Co2Pd2Pt3 (Imm2) by PET-OMat-S (machine-learned potential) (remark: without LO-TO splitting) → highest zone-center phonon 198 cm-1
Cs3FeO4 (#139) by r²SCAN → largest spin moment on one atom 3.063 μB
YInOS2 (#129) by MACE-MPA-0 (machine-learned potential) → elastic constant C44 26.50 GPa, Poisson's ratio (Hill average) 0.286, longitudinal speed of sound in a polycrystal 5.064 km/s, transverse speed of sound in a polycrystal 2.772 km/s, elastic Debye temperature 340.1 K
CoPtNi2Si4 (#107), in the CoPtNi2Al4 lattice by r²SCAN → density of states within about 0.2 eV of the Fermi level 0.354 states/eV per atom
C5FeO5 (#15), (100)-plane biaxial strain: +1.2% by r²SCAN+rVV10 (remark: doubtful) → hole mass (harmonic mean over directions) 6.179 m_e
CdTe (#136), +2.25% shear deformation between [001] and [110] by GLLB-SC → electron effective mass 0.10 m_e [experiment: unstrained CdTe (zincblende, F-43m): electron mass 0.11 m_e (300 K)]
9R-ZnS by GGA-PBEsol → computed smallest direct gap 2.131 eV [experiment: ZnS (sphalerite, F-43m): band gap 3.6 eV (at Γ)]
Sr2Ca2PBiO (#107) by r²SCAN (remark: doubtful) → hole mass (harmonic mean over directions) 0.349 m_e